DFT results

Crystal, Symmetry, Case, Method, Result
Cu2VO4(OH), P212121, -, r²SCAN+U, formation enthalpy -1.47 eV atom⁻¹
trigonal Ra2SrS3, #164, -, hybrid DFT (HSE06), calculated smallest direct gap 3.42 eV; calculated band-gap energy (incl. SOC) 3.19 eV; calculated min. direct gap (incl. SOC) 3.27 eV
orthorhombic RbNaReH9, #62, -, hybrid DFT (HSE06), calculated energy gap 6.62 eV
hexagonal MnPdAs, #189, -, DFT (r2SCAN), "optical dielectric constant (real part, 633 nm) 0.03; imaginary part of the dielectric function at 633 nm 17"
tetragonal Li2PdH4, #139, -, DFT (r2SCAN), effective hole mass parallel to the ab plane 5.9 m0; hole effective mass along [001] 0.56 m0
ZrIr2Si2, I4/mmm, 193Ir Mössbauer spectrum, DFT (r2SCAN), "δ_IS (Ir, rel. to Ir metal) -0.12 mm/s"
perovskite-type YRh3B, -, -, DFT (r2SCAN), σ_abs/V for a small spherical nanoparticle in water at λ = 400–700 nm 11 μm²/μm³; σ_abs/V for a small spherical nanoparticle in water at λ = 700–1350 nm 3.3 μm²/μm³
Ca3GaSb3, Pnma, -, r²SCAN+rVV10, volume per atom 29.1 Å³ per atom
monoclinic Cu4CoGe2S7, #5, -, DFT (r2SCAN), average Bader volume per Cu atom 13.5 Å3; average Bader volume per Co atom 12.8 Å3; average Bader volume per Ge atom 13.5 Å3; average Bader volume per S atom 22.9 Å3
ZnMnGeO4, Pnma, -, r²SCAN+U, incompressibility 128 GPa
MoC4O4F6, P-1, -, r²SCAN+U+rVV10, pressure coefficient of the band gap dE_g/dP -117 meV/GPa; calculated band gap volume deformation potential 1.61 eV; calculated dE_g^dir/d ln V 1.56 eV; logarithmic volume derivative of the magnetic moment 0.16; bulk modulus of elasticity 13.8 GPa
Y10Si3Sb3, P-62m, -, DFT (r2SCAN), Y 4d orbital occupancy per atom 2.1; centre of gravity of the occupied Y 4d states with respect to the Fermi energy -1.95 eV; Si 3p orbital occupancy per atom 3.2; centre of gravity of the occupied Si 3p states with respect to the Fermi energy -2.15 eV; Sb 5s orbital occupancy per atom 1.4; centre of gravity of the occupied Sb 5s states with respect to the Fermi energy -10.13 eV